reaction AlI* → Al* + I* on Al/Ni-terminated NiAl(110) precovered with 3.2 I per nm², 0.94 nm² cell; harmonic transition-state theory on rev-vdW-DF2 (remark: this method missed its lab check on clean surfaces' barriers; the barrier may be too high, as the path starts above the reactants' lowest state; any barrier to entering the layer is left out; an earlier saddle may be higher); log₁₀ of the reaction probability per gas-surface collision at 300 °C, without blocking by the layer 0.0